Calculated properties

At the N12 level, Ge₃NiPdRu₂Si (P1, no. 1) (P1 ordered phase, 50% dissimilar pairs) shows a density of states within about 0.4 eV of the Fermi level of 0.391 states/eV per atom.
According to r2SCAN, Nb3Ru5Ir4 (Pmmm) (on the lattice of Nb3Ru5Co4) has a density of states within about 0.4 eV of the Fermi level of 0.696 states/eV per atom, a shear modulus (Hill average) of 221.0 GPa, a Young's modulus (Hill average) of 573.1 GPa, a Poisson's ratio (Hill average) of 0.296, a longitudinal speed of sound in a polycrystal of 6.879 km/s and a transverse speed of sound in a polycrystal of 3.700 km/s.
According to LDA, TaMo₃Se₈ (tantalum molybdenum selenide) (P6̄m2, no. 187) ((0001) in-plane biaxial strain of +1.6%) has a density of states within about 0.4 eV of the Fermi level of 0.199 states/eV per atom.
According to SOGGA, Ti₃VC₃ (titanium vanadium carbide) (Cmcm, no. 63) has a density of states within about 0.4 eV of the Fermi level of 0.450 states/eV per atom.
According to r²SCAN-L, the Nb-Mo-Cu-Al compound Nb₃MoCu₂Al₆ (P3m1, no. 156) (under +1.5% shear between [112̄0] and [0001]) has a density of states within about 0.4 eV of the Fermi level of 0.337 states/eV per atom.
According to PBEsol, Ge6Si5C3 (Cm) (at 8 GPa) has a density of states within about 0.4 eV of the Fermi level of 0.108 states/eV per atom.
At the BEEF-vdW level, Hg₃Mg₂Si₄Sr₂Zn (P1, no. 1) shows a density of states within about 0.4 eV of the Fermi level of 0.196 states/eV per atom.
At the PBEsol level, the Au-Ag-In compound Au₇Ag₂In₂ (C2/m, no. 12) (+1% uniaxial deformation along [001]) shows a density of states within about 0.4 eV of the Fermi level of 0.307 states/eV per atom.
According to optB88-vdW, Ni7LiCu4 (Pmm2) has a density of states within about 0.4 eV of the Fermi level of 1.176 states/eV per atom, a spin polarisation near the Fermi level of -27.28 % and a largest spin moment on one atom of 0.339 μB.
According to HISS, the Zr-Ti-Co-Cu compound Zr₂TiCo₃Cu₆ (Fmmm, no. 69) (+1.6% (001) biaxial strain, out-of-plane dimension fixed) has a density of states within about 0.4 eV of the Fermi level of 0.257 states/eV per atom.
According to PBEsol, Ti3C2Si (P63/mmc) (+2.25% shear strain between [11-20] and [0001]) has a density of states within about 0.4 eV of the Fermi level of 0.302 states/eV per atom, an energy relative to the unstrained cell of 2.939 meV/atom and a shear stress of 3.629 GPa.
According to rev-vdW-DF2, HfPtVS₆ (hafnium platinum vanadium sulfide) (P3̄1m, no. 162) has a density of states within about 0.4 eV of the Fermi level of 0.353 states/eV per atom, a spin polarisation near the Fermi level of 63.51 %, a largest spin moment on one atom of 1.025 μB and an energy relative to the P312 order of -18.00 meV/atom.
According to PBEsol, Zr5BSn3 (P63/mcm) (+1% uniaxial strain along [1-100]) has a density of states within about 0.4 eV of the Fermi level of 0.590 states/eV per atom, an energy relative to the unstrained cell of 1.211 meV/atom and a uniaxial stress, positive in tension of 2.053 GPa.
At the LDA level, the V-Pt compound VPt₄ (C2/m, no. 12) shows a density of states within about 0.4 eV of the Fermi level of 1.136 states/eV per atom.
At the MS2 level, BaPtS₆Te (P3̄1m, no. 162) shows a density of states within about 0.4 eV of the Fermi level of 0.628 states/eV per atom.
At the optB88-vdW level, PtPdV₆Si₄ (platinum palladium vanadium silicide) (Pm, no. 6) shows a density of states within about 0.4 eV of the Fermi level of 0.744 states/eV per atom.
According to r²SCAN+D3(BJ)+SOC, the La-Cd-Sn compound La₅Cd₂Sn (I4/mcm, no. 140) has a density of states within about 0.4 eV of the Fermi level of 1.138 states/eV per atom.
At the vdW-DF-C09 level, V₃IrGaTe₈ (vanadium iridium gallium telluride) (R3m, no. 160) shows a density of states within about 0.4 eV of the Fermi level of 0.531 states/eV per atom, a spin polarisation near the Fermi level of -23.55 % and a largest spin moment on one atom of 0.559 μB.
At the BEEF-vdW level, ZrRuSi (Pnma) (-2.4% uniaxial strain along [001]) shows a density of states within about 0.4 eV of the Fermi level of 0.501 states/eV per atom.
At the AM05 level, FeLuNO (P4/mmm, no. 123) (collinear uudd ordering) shows a density of states within about 0.4 eV of the Fermi level of 0.587 states/eV per atom, a largest spin moment on one atom of 3.325 μB and an energy relative to the parallel start of -22.48 meV per Fe atom.
At the PBEsol level, V₃SnO₈ (vanadium tin oxide) (P2, no. 3) ((100) in-plane biaxial strain of +0.75%) shows a density of states within about 0.4 eV of the Fermi level of 0.442 states/eV per atom, a spin polarisation near the Fermi level of 88.56 %, a largest spin moment on one atom of 1.128 μB, an energy relative to the unstrained cell of 0.943 meV/atom and a mean in-plane stress, positive in tension of 2.242 GPa.
At the SG4 level, the Zr-Ru compound Zr₁₅Ru (Pm3̄m, no. 221) shows a density of states within about 0.4 eV of the Fermi level of 1.421 states/eV per atom.
At the revTPSS level, AgBaCoNaO₈V₂ (P3m1, no. 156) shows a density of states within about 0.4 eV of the Fermi level of 0.202 states/eV per atom, a spin polarisation near the Fermi level of -99.87 % and a largest spin moment on one atom of 2.559 μB.
According to PBEsol, Sr2N2S (C2/c) has a density of states within about 0.4 eV of the Fermi level of 0.557 states/eV per atom.
According to r²SCAN+D3(BJ), S₇TeW₃Zr (P3m1, no. 156) (external pressure of 1 GPa) (remark: doubtful: the average over energy may be far from the value at the Fermi level itself, and can even change the other way) has a density of states within about 0.4 eV of the Fermi level of 0.152 states/eV per atom.
At the r²SCAN+D3(BJ) level, S₂Sc₃Te (P3̄m1, no. 164) ((0001) in-plane biaxial strain of -2.25%) shows a density of states within about 0.4 eV of the Fermi level of 0.535 states/eV per atom, an energy relative to the unstrained cell of 9.433 meV/atom and a mean in-plane stress, positive in tension of -3.045 GPa.
At the M06-SX level, C₆HfMo₂Si₃ (P3m1, no. 156) shows a density of states within about 0.4 eV of the Fermi level of 0.193 states/eV per atom.
According to SOGGA, HfZr3Ti3Ga (P3m1) has a density of states within about 0.4 eV of the Fermi level of 1.050 states/eV per atom.
At the SG4 level, Tl-2212 (Ba₂CaCu₂O₈Tl₂) (external pressure of 4 GPa) shows a density of states within about 0.4 eV of the Fermi level of 0.153 states/eV per atom.
At the r2SCAN level, Pd₆MnNiS₈ (palladium manganese nickel sulfide) (P2/m, no. 10) (-0.5% uniaxial deformation along [100]) shows a density of states within about 0.4 eV of the Fermi level of 0.258 states/eV per atom, a spin polarisation near the Fermi level of 4.12 %, a largest spin moment on one atom of 3.991 μB, an energy relative to the unstrained cell of 0.125 meV/atom and a uniaxial stress, positive in tension of -0.484 GPa.
According to PBEsol, D024 Pt₃Ti has a density of states within about 0.4 eV of the Fermi level of 0.560 states/eV per atom.
At the MS-B86bl level, In5Al3N4As4 (R3m) (on the lattice of Ga5Al3N4As4) shows a density of states within about 0.4 eV of the Fermi level of 0.085 states/eV per atom.